{"compound": "rosiaite-type SrSb2O6", "system": "neutral O vacancy (V_O), oxygen-rich environment", "method": "HSE06", "formation enthalpy [eV]": 3.9}
{"compound": "CaMgTl (210) surface", "space_group": "Pnma, orthorhombic", "method": "r2SCAN+rVV10", "surface energy per unit area [J/m²]": 0.8}
{"compound": "Pd9ZnSb2", "space_group": "P4/mmm, tetragonal", "method": "PBEsol", "compression modulus [GPa]": 179}
{"compound": "Ba2AgO3", "space_group": "Immm, orthorhombic", "method": "r2SCAN", "compression modulus [GPa]": 86}
{"compound": "Sr16YCo7Nb8O48", "space_group": "Fm-3m, cubic", "method": "r2SCAN+U", "mass per unit volume [g/cm³]": 5.87}
{"compound": "MgFeV(P2O7)2", "space_group": "P1, triclinic", "method": "r2SCAN+U", "mass per unit volume [g/cm³]": 3.05, "energy relative to the most stable decomposition products [meV per atom]": 26}
{"compound": "NbV2C2", "space_group": "R-3m, rhombohedral", "method": "r2SCAN", "net magnetic moment μ [μ_B/atom]": 0.0}
{"compound": "La3Ag3As4", "space_group": "I-43d", "method": "r2SCAN", "formation energy per atom [eV atom⁻¹]": -0.9}
{"compound": "SrCaGe", "space_group": "Pnma, orthorhombic", "method": "r2SCAN+rVV10", "G-modulus [GPa]": 25, "Young's modulus [GPa]": 62}
{"compound": "FeAlF5", "space_group": "Immm", "system": "neutral Fe vacancy, Fe-rich", "method": "r2SCAN+U", "formation enthalpy [eV]": 4.0}
{"compound": "SiSe", "space_group": "Pmna, orthorhombic", "method": "r2SCAN", "mass per unit volume [g/cm³]": 3.19, "energy relative to the most stable decomposition products [meV per atom]": 62, "cohesive energy per atom [eV atom⁻¹]": 3.93}
{"compound": "Sr5Sn2Bi", "space_group": "I4/mcm", "method": "PBEsol", "V/N [A^3/atom]": 36}
{"compound": "Ga4GeSb2Te", "space_group": "I-4", "method": "HSE06+D3", "V/N [A^3/atom]": 27}
{"compound": "Cu8MnAl7O16 (100) surface", "space_group": "C2/m, monoclinic", "method": "r2SCAN", "surface energy per unit area [J/m²]": 0.9}
{"compound": "chalcopyrite CuAlSe2", "method": "the study of doping limits (r2SCAN, against HSE06's band edges)", "n-type dopability limit below the conduction-band minimum (CBM) [eV]": 1.14, "EF − EV at the p-type doping limit [eV]": -0.29}
{"compound": "Re2C", "space_group": "P63/mmc, hexagonal", "method": "r2SCAN", "elongation of the equilibrium crystal habit": 1.01, "Wulff shape flatness": 1, "fraction of the Wulff shape covered by the predominant {hkl} family [%]": 35, "weighted surface energy of the Wulff shape [J/m²]": 3.87, "formation energy at a particle size of 5 nm [eV atom⁻¹]": 0.266, "sphericity (Wulff construction)": 0.95}
{"compound": "TiV2O7", "space_group": "Pa-3", "system": "(100) surface", "method": "r2SCAN", "E_vac − E_VBM [eV]": 8.8}
{"compound": "ZnInAsTe", "space_group": "Pmn21, orthorhombic", "method": "DD-RSH-CAM with spin-orbit coupling", "calculated Eg^dir − Eg (DD-RSH-CAM) [eV]": 0.00}
{"compound": "Y4Al4O11 (112) surface", "space_group": "P1, triclinic", "method": "r2SCAN", "remark": "may be polar", "surface energy per unit area [J/m²]": 1.6}
{"compound": "RbSH", "space_group": "I4/m", "method": "derived from HSE06, and from the study of self-trapping (r2SCAN+rVV10, with the carrier's self-interaction removed), with any spin-orbit correction", "calculated Eg (incl. any SOC shift) − STH level depth [eV]": 2.73}
{"compound": "Mg3TeO6", "space_group": "R3, rhombohedral", "method": "r2SCAN", "G-modulus [GPa]": 88, "Young's modulus [GPa]": 220}
{"compound": "MnCoAs (101) surface", "space_group": "Pnma, orthorhombic", "method": "r2SCAN", "surface energy per unit area [J/m²]": 1.3}
{"compound": "Li5Ni3Sn2O10", "space_group": "P1, triclinic", "system": "neutral O vacancy (V_O), oxygen-rich environment", "method": "r2SCAN+U", "formation enthalpy [eV]": 2.2}
{"compound": "BaSr2Au8Sn3", "space_group": "C2/m, monoclinic", "method": "r2SCAN", "mass per unit volume [g/cm³]": 11.11, "energy relative to the most stable decomposition products [meV per atom]": 19, "cohesive energy per atom [eV atom⁻¹]": 3.65, "DOS at EF [per eV per atom]": 0.37}